First-principles data

rock-salt nickel hydride, (001) facet, thickness t = 9.3 Å by DFT (PBE) => separation of the film's two opposite outermost atomic planes 7.786 angstrom, shortest interatomic contact 1.774 angstrom
Te<sub>3</sub>Se (Im-3m) by DFT (PBEsol) (remark: doubtful: the cell and its end members may not have kept one structure) => enthalpy of mixing ΔH<sub>mix</sub> with respect to pure Pm-3m tellurium and Pm-3m selenium 13.59 meV per atom
FeCoPd (I4mm), (110) facet, thickness t = 3.9 Å by DFT (PBEsol) => surface formation energy 2.20 J/m2
body-centered tetragonal indium, (001) facet, thickness t = 6.9 Å by DFT (PBE) => work function Φ 4.02 eV [experiment: In (tetragonal, I4/mmm): work function 4.12 eV]